We ran LDA on the (110) surface of HgGeSb2 (space group I-42d) (4.5 Å film) and found that its electron affinity (EA) is 4.44 eV.

We ran PBEsol on a (10$\bar{1}$0)-oriented film of SnPbS$_2$ (approximately 8 Å thick, {211} in cubic notation, with zinc replacing the outermost lead) and found that its electron affinity (EA) is 4.30 eV.

When YSr$_2$SbO$_6$(11$\bar{2}$0) (space group R$\bar{3}$) (8.8-Å-thick slab) is calculated with HISS, the electron affinity (EA) is 2.47 eV.

When ordered In$_{0.6}$Ga$_{0.4}$P$_{0.2}$As$_{0.8}$(010) (space group Cm) (8.3-Å-thick slab) is calculated with HSE06, the electron affinity (EA) is 3.68 eV.

When CsICl$_6$(11$\bar{2}$0) (space group R$\bar{3}$m) (15.0-Å-thick slab) is calculated with HSE06, the electron affinity (EA) is 4.62 eV.

When MgBa$_3$Ge$_2$(010) (space group Ibam) (7.7-Å-thick slab) is calculated with r²SCAN, the electron affinity (EA) is 1.61 eV.

When the (100) surface of AgBiSTe (space group P4/nmm) (9.4 Å film) is calculated with r²SCAN, the electron affinity (EA) is 4.52 eV.

We ran r²SCAN on the (010) surface of LiCN (space group Pnma) (9.1 Å film) and found that its electron affinity (EA) is 1.80 eV.

When the (110) surface of Pb4SnS5 (space group I4/m) (19.7 Å film) is calculated with r²SCAN+rVV10, the electron affinity (EA) is 3.50 eV.

We ran PBEsol on TiTl$_2$O$_3$(100) (space group Pnma) (12.6-Å-thick slab) and found that its electron affinity (EA) is 3.12 eV.

When SnPb$_3$S$_2$Se$_2$(110) (space group P4/mmm) (14.9-Å-thick slab) is calculated with r²SCAN, the electron affinity (EA) is 3.58 eV.

We ran PBEsol on AgYS$_2$(110) (space group C2/m) (11.5-Å-thick slab) and found that its electron affinity (EA) is 3.35 eV.

When the (110) surface of SiSn (space group Pnnm) (9.8 Å film, hydrogen-capped) is calculated with HSEsol, the electron affinity (EA) is 3.52 eV.

We ran HSE06 on AlSr$_2$GeAs(010) (space group P2$_1$/m) (12.8-Å-thick slab) and found that its electron affinity (EA) is 2.80 eV.

When the (001) surface of SnN2 (space group Pa-3) (12.7 Å film) is calculated with PBEsol, the electron affinity (EA) is 3.94 eV.

We ran PBEsol on the (100) surface of Al3AsSb2 (space group I-4m2) (4.3 Å film) and found that its electron affinity (EA) is 3.81 eV.

We ran N12-SX on the (010) surface of CdHg2S2Se (space group Cmc21) (10.9 Å film) and found that its electron affinity (EA) is 4.40 eV.

When SbAlTe$_3$(010) (space group P2$_1$/m) (6.1-Å-thick slab) is calculated with HSE12s, the electron affinity (EA) is 4.38 eV.

When a sheet of Ga2TeSe (space group C2/m) (1 layer) is calculated with r²SCAN+D3(BJ), the electron affinity (EA) is 3.84 eV.

We ran HSE06 on RbCl$_2$F(010) (space group Cm) (6.9-Å-thick slab) and found that its electron affinity (EA) is 2.90 eV.

We ran PBEsol on the (010) surface of AgZnGaTe3 (space group Cm) (4.3 Å film) and found that its electron affinity (EA) is 3.46 eV.

We ran optB88-vdW on a 2D form of TiPt$_3$TeSe$_7$ (space group Cm) (1 layer thick) (remark: doubtful) and found that its electron affinity (EA) is 5.11 eV.

We ran rVV10 on a sheet of MnPdO4 (space group C2/m) (2 layers) (remark: not the ground state) and found that its electron affinity (EA) is 7.01 eV.

We ran r²SCAN+rVV10 on a 2D form of Sn$_2$CdPbS$_4$ (space group Pm) (2L) (remark: doubtful) and found that its electron affinity (EA) is 2.94 eV.

When a neutral Te vacancy in a sheet of ZrTeS4 (36-atom cell) is calculated with TM, the electron affinity (EA) is 6.37 eV.

When a (010) film of ScAlO3 (about 8 Å thick (on the ordered crystal's own axes), with Ga for the outermost Sc) is calculated with r²SCAN, the electron affinity (EA) is 3.22 eV.

We ran PBEsol on AuLa$_3$S$_6$(110) (space group P$\bar{1}$) (3.6-Å-thick slab) and found that its electron affinity (EA) is 4.25 eV.

We ran MVS on the (010) surface of Ga3Al2P4Sb (space group Imm2) (7.9 Å film) and found that its electron affinity (EA) is 4.17 eV.

We ran HSE06 on V$_2$In$_2$O$_7$(110) (space group C2/m) (15.4-Å-thick slab) (remark: doubtful: the cells may be in different spin or electronic states, so their differences needn't come from the stated change) and found that its electron affinity (EA) is 5.49 eV.

We ran HISS on In$_2$MgPo$_4$(101) (space group I$\bar{4}$2m) (11.4-Å-thick slab) and found that its electron affinity (EA) is 4.23 eV.

When TiSi$_3$C$_4$(010) (space group Cm) (4.7-Å-thick slab) is calculated with r²SCAN+D3(BJ)-ATM, the electron affinity (EA) is 4.41 eV.

When In$_5$N$_2$AsSb$_2$(010) (space group Cm) (4.0-Å-thick slab) is calculated with r²SCAN+SOC, the electron affinity (EA) is 3.58 eV.